{"compound": "Ti2Mo2Ru", "space_group": "I4/mmm", "method": "PET-OMat-S (machine-learned potential)", "elastic stiffness coefficient c44 [GPa]": 75.07, "Poisson's ratio (Voigt–Reuss–Hill average)": 0.307, "longitudinal acoustic velocity (polycrystalline average) [km/s]": 6.178, "isotropic aggregate VS [km/s]": 3.261, "θD^el [K]": 436.9}
{"compound": "Ba3Ti2Se6", "space_group": "I4/mmm", "method": "MACE-MPA-0 (machine-learned potential)", "elastic stiffness coefficient c44 [GPa]": 14.06, "Poisson's ratio (Voigt–Reuss–Hill average)": 0.289, "longitudinal acoustic velocity (polycrystalline average) [km/s]": 3.587, "isotropic aggregate VS [km/s]": 1.954, "θD^el [K]": 209.3}
{"compound": "Hf-Ru-Cd compound HfRu2Cd", "space_group": "P4/mmm, No. 123", "method": "PET-OMat-S (machine-learned potential)", "elastic stiffness coefficient c44 [GPa]": 100.9, "Poisson's ratio (Voigt–Reuss–Hill average)": 0.307, "longitudinal acoustic velocity (polycrystalline average) [km/s]": 4.758, "isotropic aggregate VS [km/s]": 2.512, "θD^el [K]": 327.4}
{"compound": "Na2TeF6", "space_group": "P-31m, No. 162", "method": "SevenNet-l3i5+D3(BJ) (machine-learned potential)", "elastic stiffness coefficient c44 [GPa]": 28.70, "Poisson's ratio (Voigt–Reuss–Hill average)": 0.315, "longitudinal acoustic velocity (polycrystalline average) [km/s]": 4.306, "isotropic aggregate VS [km/s]": 2.240, "θD^el [K]": 304.2}